Computed values

| compound | space group | method | remark | total magnetic moment per atom [μ_B/atom] |
|---|---|---|---|---|
| monoclinic Mn₃ScO₅H | #12 | r²SCAN+rVV10 | - | 0.00 |
| hexagonal ErTi₂B₆ | #191 | GGA-PBE | 4f moments left out | 0.00 |
| CoFeF6 | P21/c | GGA-PBE | - | 0.00 |
| ThGeOTe2 | R-3m | r²SCAN+rVV10 | - | 0.00 |
| trigonal EuYbAg₂Sb₂ | #156 | r²SCAN | - | 1.17 |
| rhombohedral IrReO₆ | #148 | r²SCAN | - | 0.25 |
| monoclinic ScMgAlH₈ | #3 | r²SCAN | - | 0.00 |
| tetragonal RhNbO₄ | #109 | GGA-PBE | - | 0.00 |
| monoclinic FePdCl₆ | #5 | r²SCAN+U+rVV10 | the magnetic order is undecided | 0.50 |
| rhombohedral AuCrTe₂ | #166 | r²SCAN | - | 0.00 |
| BaMo2O4 | P21/m | r²SCAN+U | - | 0.00 |
| rhombohedral ZnFe₂TcO₆ | #146 | r²SCAN+U | - | 0.30 |
| rhombohedral Cs₂Cr₃ThO₁₂ | #155 | GGA-PBEsol | - | 0.00 |
| Li2Co3O6 | C2/m | r²SCAN+U | - | 0.00 |
| monoclinic CsGdSnS₄ | #4 | r²SCAN+rVV10 | - | 0.00 |
| rhombohedral lead fluoroiodide (PbIF) | #166 | r²SCAN+rVV10 | - | 0.00 |